Formula  Case  Method  Remark  Result
α-cristobalite SiO₂(101) slab with 4.9 single Si–OH groups per square nanometer of surface  reaction O-SiHMe(OEt)* + H2O → O-SiHMe(OH)* + EtOH (co-reactant's ligand exchange; following O-H* + SiHMe(OEt)2 → O-SiHMe(OEt)* + EtOH; the grafted Si is bonded to one O of the surface), 1.63 nm² cell  r2SCAN+rVV10  -  length of the new Si-O bond in the product 1.65 Å; length of the new H-O bond in the product 0.98 Å
amorphous Si₂N₂O with NH₂, OH and NH surface densities of 1.7, 3.4 and 3.4 nm⁻², respectively  etch step (*O)2Si(OH)2 + H2O(g) + H2O(g) → (*O)Si(OH)3 + *OH + H2O(g) (H2O breaking the Si-O back bond, with a second H2O as the proton's relay; once the site has reacted with 1 H2O), at the Si that starts bonded to O at 1.61, O at 1.62, O at 1.64 and O at 1.65 Å, whose 1.65 Å bond breaks, 1.18 nm² cell  r2SCAN+rVV10  its edge-sharing tetrahedra may be unusually reactive; one patch of a glass that a learned potential made; one site of one small amorphous model; the reference surface relaxed to a lower form; the surface is metastable, as it has a lower form  length of the new Si-O bond in the product 1.65 Å; length of the new O-H bond in the product 0.97 Å